First-principles data

Crystal	Space group	Theory	Electronic permittivity	Refractive index	Birefringence	Reflectance below the gap	Electronic polarisability [Å³ per formula unit]	expt.
AlF3	P4/mbm	HSE	1.81	1.35	0.002	0.022	2.42	AlF3 (R-3c): refractive index = 1.376